Computed values

r²SCAN+rVV10 predicts that a hexagonal MoTe$_2$(0001)/tetragonal HfGeO$_4$(112) stack has a work of separation of 0.47 J m⁻², a shortest film–substrate distance of 3.06 Å and an interface dipole potential step ΔV of -0.66 eV. r²SCAN+rVV10 predicts that a hexagonal Tb(0001)/orthorhombic Zr$_3$N$_4$(100) stack (remark: this method failed a lab check: work of separation) has a work of separation of 2.92 J m⁻². r²SCAN+rVV10 gives a film of Tl(0001) on BAs(110) (remark: this method failed its lab check) a work of separation of 0.85 J m⁻², an interfacial work of adhesion (bounded above by 2γ of the metal) of 0.85 J m⁻² and an equilibrium contact angle of 36 °. r²SCAN+rVV10 predicts that R-3m B(01-12) on R-3m Bi2Se3(0001) has a work of separation of 2.19 J m⁻², a shortest film–substrate distance of 2.04 Å and an interface dipole potential step ΔV of 0.23 eV. r²SCAN+rVV10 predicts that Rh(111) on MgO(001) (rock salt structure) (remark: this method failed a lab check: a work of adhesion's change between two substrates) has a work of separation of 1.00 J m⁻², an interfacial work of adhesion (bounded above by 2γ of the metal) of 1.00 J m⁻² and an equilibrium contact angle of 129 °. r²SCAN+rVV10 gives a cubic Sr$_3$BiN(100)/cubic RbCl(100) stack a work of separation of 0.39 J m⁻², a shortest film–substrate distance of 2.92 Å and an interface dipole potential step ΔV of 0.32 eV. r²SCAN+rVV10 predicts that a hexagonal C(0001)/cubic PbS(100) stack (remark: this method failed a lab check: work of separation) has a work of separation of 0.36 J m⁻². r²SCAN+rVV10 gives a cubic Al(100)/monoclinic La$_2$Si$_2$O$_7$(100) stack (remark: this method failed a lab check: work of separation) a work of separation of 0.42 J m⁻². r²SCAN+rVV10 gives a cubic YZn(100)/tetragonal TaMoN(001) stack a work of separation of 2.58 J m⁻², a shortest film–substrate distance of 2.41 Å and a contact potential difference of 0.61 eV. r²SCAN+rVV10 predicts that Ti (10-10) (P63/mmc) on BaNiO3 (10-10) (P63/mmc) (remark: this method failed a lab check: work of separation) has a work of separation of 7.50 J m⁻². r²SCAN+rVV10 predicts that a trigonal Ta$_2$N(10$\bar{1}$0)/tetragonal AgYTe$_2$(001) stack (remark: this method failed a lab check: work of separation) has a work of separation of 2.03 J m⁻². r²SCAN+rVV10 gives R-3m Sr3P2O8(0001) on C2/c Y2MoO6(110) a work of separation of 0.62 J m⁻², a shortest film–substrate distance of 2.22 Å and an interface dipole potential step ΔV of -2.88 eV. r²SCAN+rVV10 predicts that an orthorhombic BaTiO$_3$(100)/tetragonal Sr$_2$ZnN$_2$(001) stack has a work of separation of 3.64 J m⁻² and a shortest film–substrate distance of 1.90 Å. r²SCAN+rVV10 gives a tetragonal GeO$_2$(110)/cubic CdS(110) stack a work of separation of 0.41 J m⁻², a shortest film–substrate distance of 2.36 Å and an interface dipole potential step ΔV of 0.37 eV. r²SCAN+rVV10 gives a cubic Ta(110)/monoclinic MgWO$_4$(010) stack (remark: this method failed a lab check: work of separation) a work of separation of 1.68 J m⁻². r²SCAN+rVV10 predicts that a tetragonal TiH$_2$(101)/tetragonal AlGaAs$_2$(112) [zincblende (110)] stack (remark: this method failed a lab check: work of separation) has a work of separation of 0.99 J m⁻².